Simulation summary

ordered Ba0.5Sr0.25Ca0.25Te (space group P2/m) was studied in DFT (PBEsol), where its formation energy equals -1.71 eV atom⁻¹.